Calculated properties

Calculations on H₂O* → OH* + H* on the Al-terminated Ni₂Al₃(101̄1) surface with r2SCAN+rVV10//rev-vdW-DF2 (remark: the same calculation in rev-vdW-DF2 missed its lab check) yield an activation energy from the adsorbed reactant of 0.36 eV and a saddle-point energy with respect to the gaseous reactant of -0.49 eV.